| formula | space group | functional | result |
|---|---|---|---|
| stannite Cu2CdSnS4 | - | r²SCAN | u_rms,∥c(Cu, 298 K) 0.140 Å; rms vibrational amplitude of copper in a direction perpendicular to c at 298 K 0.132 Å; u_rms,∥c(Cd, 298 K) 0.128 Å; rms vibrational amplitude of cadmium in a direction perpendicular to c at 298 K 0.118 Å; u_rms,∥c(Sn, 298 K) 0.095 Å; rms vibrational amplitude of tin in a direction perpendicular to c at 298 K 0.095 Å |
| Mg2NiNb2O8 | #15 | r²SCAN+U | u_rms(Nb) along a at 298 K 0.062 Å; RMS atomic displacement (Nb, b axis, 298 K) 0.063 Å; u_rms,∥c(Nb, 298 K) 0.059 Å; u_rms(O) along a at 298 K 0.079 Å; RMS atomic displacement (O, b axis, 298 K) 0.076 Å; u_rms,∥c(O, 298 K) 0.074 Å |
| CsK2Sc(PO4)2 | #164 | r²SCAN | u_rms,∥c(Cs, 298 K) 0.102 Å; rms vibrational amplitude of cesium in a direction perpendicular to c at 298 K 0.123 Å; u_rms,∥c(K, 298 K) 0.161 Å; rms vibrational amplitude of potassium in a direction perpendicular to c at 298 K 0.105 Å; u_rms,∥c(Sc, 298 K) 0.087 Å; rms vibrational amplitude of scandium in a direction perpendicular to c at 298 K 0.067 Å |
| Ti5CN4 | #166 | r²SCAN | u_rms,∥c(Ti, 298 K) 0.055 Å; rms vibrational amplitude of titanium in a direction perpendicular to c at 298 K 0.056 Å; u_rms,∥c(C, 298 K) 0.056 Å; rms vibrational amplitude of carbon in a direction perpendicular to c at 298 K 0.055 Å; u_rms,∥c(N, 298 K) 0.057 Å; rms vibrational amplitude of nitrogen in a direction perpendicular to c at 298 K 0.057 Å |
| orthorhombic perovskite CaIrO3 | - | r²SCAN | u_rms(O) along a at 298 K 0.080 Å; RMS atomic displacement (O, b axis, 298 K) 0.082 Å; u_rms,∥c(O, 298 K) 0.079 Å |
| BaSbSe2F | #2 | r²SCAN+rVV10 | u_rms(Se) along a at 298 K 0.122 Å; RMS atomic displacement (Se, b axis, 298 K) 0.130 Å; u_rms,∥c(Se, 298 K) 0.155 Å; u_rms(F) along a at 298 K 0.116 Å; RMS atomic displacement (F, b axis, 298 K) 0.117 Å; u_rms,∥c(F, 298 K) 0.133 Å |
| La3Pd4Ge4 | #71 | r²SCAN | u_rms(Ge) along a at 298 K 0.114 Å; RMS atomic displacement (Ge, b axis, 298 K) 0.090 Å; u_rms,∥c(Ge, 298 K) 0.089 Å |
| RbMg4Sb3 | #123 | r²SCAN+rVV10 | u_rms,∥c(Rb, 298 K) 0.178 Å; rms vibrational amplitude of rubidium in a direction perpendicular to c at 298 K 0.193 Å; u_rms,∥c(Mg, 298 K) 0.143 Å; rms vibrational amplitude of magnesium in a direction perpendicular to c at 298 K 0.114 Å; u_rms,∥c(Sb, 298 K) 0.119 Å; rms vibrational amplitude of antimony in a direction perpendicular to c at 298 K 0.110 Å |
| Ca2YSbO6 | Pc | r²SCAN | u_rms(Sb) along a at 298 K 0.056 Å; RMS atomic displacement (Sb, b axis, 298 K) 0.054 Å; u_rms,∥c(Sb, 298 K) 0.059 Å; u_rms(O) along a at 298 K 0.092 Å; RMS atomic displacement (O, b axis, 298 K) 0.088 Å; u_rms,∥c(O, 298 K) 0.103 Å |
| AgFeO4 | #2 | r²SCAN+U | u_rms(O) along a at 298 K 0.108 Å; RMS atomic displacement (O, b axis, 298 K) 0.100 Å; u_rms,∥c(O, 298 K) 0.106 Å |
| GdPS | #62 | r²SCAN | u_rms(S) along a at 298 K 0.075 Å; RMS atomic displacement (S, b axis, 298 K) 0.073 Å; u_rms,∥c(S, 298 K) 0.081 Å |
| LaFeSi | P4/nmm | r²SCAN | u_rms,∥c(La, 298 K) 0.097 Å; rms vibrational amplitude of lanthanum in a direction perpendicular to c at 298 K 0.090 Å; u_rms,∥c(Fe, 298 K) 0.097 Å; rms vibrational amplitude of iron in a direction perpendicular to c at 298 K 0.101 Å; u_rms,∥c(Si, 298 K) 0.114 Å; rms vibrational amplitude of silicon in a direction perpendicular to c at 298 K 0.085 Å |